DFT results

Within r2SCAN, W4Si3 (space group P4/nmm) is found to have an average volume per atom of 14.3 Å³ per atom.
Within r2SCAN, R8 germanium (space group R-3) is found to have a calculated band gap Eg of 0.00 eV.
AgTaSb2Te6 (space group Cm) was studied in r2SCAN+rVV10, where its max. atomic moment equals 0.31 Bohr magnetons, its magnetisation μ0M equals 0.00 T, its magnitude of the spin polarisation P at the Fermi energy equals 0.00 % and its energy advantage of parallel spin alignment over the best alternative arrangement equals -8 meV per magnetic atom.
Within r2SCAN, In3Mn2Ti5 (space group P4/mmm) is found to have a calculated density of 6.69 g cm⁻³, an E_hull (compound itself excluded from the hull) of 13 meV/atom, an E_coh per atom of 3.91 eV/atom and a density of states at the Fermi level of 0.55 per eV per atom.
RhPt3O5 (space group P42/m) was studied in r2SCAN+rVV10, where its calculated band gap Eg equals 0.00 eV.
Within r2SCAN, Cr2ThSi2 (space group I4/mmm) is found to have a compression modulus of 116 GPa.
ScInB2O6 (space group R-3) was studied in DD-RSH-CAM with spin-orbit coupling, where its calculated band gap Eg equals 7.64 eV.
Within r2SCAN+rVV10, ZrNb2O7 (space group P21/c) is found to have a calculated density of 5.29 g cm⁻³ and an E_coh per atom of 7.11 eV/atom.